When KEuPdO3 in #12 is calculated with DFT-PBEsol, the max. atomic spin moment ms is 6.138 μB.